Computed values

According to DFT-PBEsol, orthorhombic SbTaO4 (Pmn2_1) has a formation energy per atom of -2.13 eV per atom.
According to DFT-PBEsol, rhombohedral FeCo2Ni4 (R-3m) has a formation energy per atom of 0.01 eV per atom.
At the optB86b-vdW level, cubic AuGa3 (Fm-3m) (remark: doubtful: it includes the strain energy of another functional's geometry) shows a formation energy per atom of -0.03 eV per atom.
At the MACE-MPA-0 (machine-learned potential) level, tetragonal Ga3As2Sb (I-4m2) shows a formation energy per atom of -0.27 eV per atom.
According to PET-MAD-S 1.6 (machine-learned potential), orthorhombic CsPbCl3 (Pnma) has a formation energy per atom of -1.79 eV per atom.
At the PW91 level, hexagonal KCdCO3F (P-6m2) (remark: doubtful: it includes the strain energy of another functional's geometry) shows a formation energy per atom of -1.77 eV per atom.
According to MACE-MPA-0 (machine-learned potential), tetragonal PbSnO3 (I4/m) has a formation energy per atom of -1.51 eV per atom.
According to vdW-DF-cx, orthorhombic Ga2AlAsSb2 (Imm2) (remark: doubtful: it includes the strain energy of another functional's geometry) has a formation energy per atom of -0.17 eV per atom.
According to PET-OMAD-S (machine-learned potential), monoclinic HgCdSnSe2S2 (C2) has a formation energy per atom of -0.36 eV per atom.
According to WC, tetragonal La2CoIn5Ga5 (I-4m2) (remark: doubtful: it includes the strain energy of another functional's geometry) has a formation energy per atom of -0.27 eV per atom.
According to DFT-PBEsol, tetragonal PdNiGeSi (P4mm) has a formation energy per atom of -0.41 eV per atom.
According to PBE+D3(BJ), hexagonal VWS2Se2 (P-6m2) has a formation energy per atom of -0.81 eV per atom.